According to r²SCAN+rVV10, LuVBi2 intermetallic in I4/mmm, no. 139 has a density of 10.20 g/cm³, an energy above competing phases of 304 meV/atom, a cohesive energy of 3.83 eV/atom and a states at Fermi level of 0.54 per eV per atom.
At the r2SCAN level, W5Si2 (tungsten silicide) in Cmmm, no. 65 shows a density of 15.63 g/cm³, an energy above competing phases of 222 meV/atom, a cohesive energy of 6.94 eV/atom and a states at Fermi level of 0.50 per eV per atom.
At the r2SCAN level, SrCdHf2O6 (strontium cadmium hafnium oxide) in Cmcm, no. 63 shows a density of 8.31 g/cm³, an energy above competing phases of 13 meV/atom and a cohesive energy of 6.47 eV/atom.
At the r2SCAN level, Pd6VSe2S6 in R3 shows a density of 6.17 g/cm³, an energy above competing phases of 62 meV/atom and a cohesive energy of 3.98 eV/atom.
At the r2SCAN level, LuMnSi (lutetium manganese silicide) in Pnma, no. 62 shows a density of 8.00 g/cm³, an energy above competing phases of -31 meV/atom, a cohesive energy of 4.73 eV/atom and a states at Fermi level of 0.69 per eV per atom.
At the r2SCAN level, Sr3Al4P2 in P-4m2 (no spin) shows a density of 3.13 g/cm³, a cohesive energy of 3.65 eV/atom and a states at Fermi level of 0.135 per eV per atom.
At the r2SCAN level, CaRu2Se5 (calcium ruthenium selenide) in P2_1, no. 4 shows a density of 6.55 g/cm³, an energy above competing phases of 227 meV/atom and a cohesive energy of 4.16 eV/atom.
According to r²SCAN+rVV10, (ClO2F)(ClOF3) in Pnma, no. 62 has a density of 2.45 g/cm³, an energy above competing phases of 19 meV/atom and a cohesive energy of 2.09 eV/atom.
At the r²SCAN+U level, Ni2ScNbO6 in R3 shows a density of 5.35 g/cm³ and an energy above competing phases of 76 meV/atom.
At the r2SCAN level, CaAl2SiC3 in Pnma, no. 62 shows a density of 3.07 g/cm³, an energy above competing phases of 134 meV/atom and a cohesive energy of 5.46 eV/atom.
At the r²SCAN+rVV10 level, Y2BiO5 (yttrium bismuth oxide) in P2_1/c, no. 14 shows a density of 6.75 g/cm³, an energy above competing phases of 1 meV/atom and a cohesive energy of 6.12 eV/atom.
According to r2SCAN, CuHfF2 (copper hafnium fluoride) in P4/mmm, no. 123 has a density of 7.74 g/cm³, an energy above competing phases of 415 meV/atom, a cohesive energy of 5.20 eV/atom and a states at Fermi level of 0.15 per eV per atom.
At the r²SCAN+U level, Mn2Ti3N5 (manganese titanium nitride) in R-3m, no. 166 shows a density of 5.32 g/cm³, an energy above competing phases of -11 meV/atom and a states at Fermi level of 0.16 per eV per atom.
At the r2SCAN level, In5Ge3 (indium germanide) in P-3m1, no. 164 shows a density of 6.31 g/cm³, a cohesive energy of 2.94 eV/atom and a states at Fermi level of 0.27 per eV per atom.
At the r²SCAN+U level, Fe2GaVO6 in R3 shows a density of 5.41 g/cm³ and an energy above competing phases of 31 meV/atom.
At the r²SCAN+rVV10 level, Sn2NI in C2/c, no. 15 shows a density of 5.80 g/cm³, an energy above competing phases of 102 meV/atom and a cohesive energy of 3.40 eV/atom.